Calculated properties

| Compound | Space group | Functional | Remark | ΔE_mix vs. Cmcm SrScAgTe₃ and Cmcm SrScAgSe₃ [meV/atom] |
|---|---|---|---|---|
| Sr2Sc2Ag2TeSe5 | Cm | r2SCANh | doubtful: it includes the strain energy of another functional's geometry | -3.540 |